Simulation summary

Calculations on copper sulfide (CuS) in P4_2/mmc (at 20 GPa) with PBE+D3(BJ) yield an average band velocity magnitude at E_F of 6.680 10⁵ m/s.
With PBE+D3(BJ), we obtain for intermetallic AuInSn in I4mm (remark: doubtful) an average band velocity magnitude at E_F of 10.24 10⁵ m/s.
With r2SCAN meta-GGA, we obtain for intermetallic WMn2Sn in Fm-3m (+3.6% biaxial strain in the (001) plane) an average band velocity magnitude at E_F of 2.730 10⁵ m/s, a ΔE vs. the undeformed cell of 46.48 meV/atom and an average in-plane stress (σ_xx + σ_yy)/2 (tensile > 0) of 14.27 GPa.
Calculations on hcp Cd (-4.5% biaxial strain in the (10-10) plane, other dimensions held) with revPBE+D3(BJ) (remark: doubtful) yield an average band velocity magnitude at E_F of 13.54 10⁵ m/s.
Calculations on intermetallic FePt2Ni in P4/mmm (+2% biaxial strain in the (110) plane) with r2SCAN meta-GGA (remark: doubtful) yield an average band velocity magnitude at E_F of 4.336 10⁵ m/s.
With revTPSS, we obtain for intermetallic TaMo in Pm-3m (remark: doubtful) an average band velocity magnitude at E_F of 7.804 10⁵ m/s.
With DFT (PBEsol), we obtain for Hg2AsCl in P3m1 (remark: doubtful) an average band velocity magnitude at E_F of 3.544 10⁵ m/s.
With r2SCAN meta-GGA, we obtain for CoNiGeSi in Pmm2 an average band velocity magnitude at E_F of 3.270 10⁵ m/s.
With DFT (PBEsol), we obtain for FeMnSSe in R3m an average band velocity magnitude at E_F of 3.066 10⁵ m/s and a max. atomic spin moment m_s of 3.333 Bohr magnetons.
With WC, we obtain for NaCl-type TbN an average band velocity magnitude at E_F of 1.662 10⁵ m/s and a max. atomic spin moment m_s of 6.258 Bohr magnetons. Experimentally, TbN (Fm-3m) has an ordered moment of 7 μB (rock salt, for Tb).
Calculations on magnesium zinc selenide (MgZnSe2) in P4/mmm (+6.75% shear strain between [110] and [001]) with DFT-LDA yield an average band velocity magnitude at E_F of 3.596 10⁵ m/s.
With WC, we obtain for intermetallic ZrAl2Sn in Pmm2 (+1% uniaxial strain along [100]) (remark: doubtful) an average band velocity magnitude at E_F of 4.767 10⁵ m/s.